Au on Al's site in wurtzite AlN (P63mc) (charge +1, spin 3/2, about C3v symmetry, nucleus: N with 3 Al at 1.89 to 1.90 Å and 1 Au at 2.12 Å, 2.12 Å from the atom with the most spin) was studied in HSE06 hybrid DFT, where its l = 1 component of the spin population in the atom's PAW sphere equals 0.283 electrons.